Compound, Case, Theory, Remark, Result
germanium (100) surface in the 2×1 reconstruction with one hydrogen atom at each end of every dimer, "etch step (*Ge)2(*GeH)GeH + H2(g) → (*Ge)(*GeH)GeH2 + *GeH (H2 breaking the Ge-Ge back bond), 1.28 nm² cell", rev-vdW-DF2//r2SCAN+rVV10, not checked against measurements, ΔE_ads prior to reaction (< 0 when bound) -0.06 eV; ΔE (separated reactants → product) 0.82 eV
a-SiO2 surface with an areal OH density of 4.1 × 10¹⁴ cm⁻², "reaction O-H* + Si2H6 → O-SiH2(SiH3)* + H2 (first ligand exchange), 1.45 nm² cell", HSE06-D3(BJ)//r2SCAN+rVV10, not checked against measurements; one patch of a glass that a learned potential made, ΔE_ads of the pre-reaction complex (negative when bound) -0.66 eV; reaction energy from separated reactants to separated products -1.01 eV; energy of reaction ΔEr at the most favourable site studied (reactants and products both separated) -1.08 eV; reaction energy from isolated reactants to adsorbed products (before desorption) -1.07 eV; energy change on desorption of the product molecule (adsorbed → gas) 0.06 eV
silicon (100)-(2×1) with a single chlorine on each dimer atom, "etch step (*Si)2(*SiCl)GeCl + HCl(g) → (*Si)2GeCl2 + *SiHCl (HCl breaking the Ge-Si dimer bond; Ge in place of the reacting Si atom), 1.18 nm² cell", ωB97M-V//r2SCAN+rVV10, not checked against measurements, ΔE_ads before reaction (negative if bound) -0.17 eV; ΔE_rxn (separated reactants → product) 0.22 eV
Si0.5Ge0.5(100)-2×1 capped with one Cl per dimer atom, "etch step (*Si)2GeCl2 + HCl(g) → (*Si)GeCl3 + *SiH (HCl breaking the Ge-Si back bond; once the site has reacted with 1 Cl2), at a site where one Ge atom starts bonded to Cl at 2.14, Cl at 2.24, Si at 2.37, Si at 2.46 Å, 1.22 nm² cell", r2SCAN+rVV10, not checked against measurements; includes the strain of a crowded layer; one random arrangement of the alloy, ΔE_ads before reaction (negative if bound) -0.19 eV; ΔE_rxn (separated reactants → product) -0.85 eV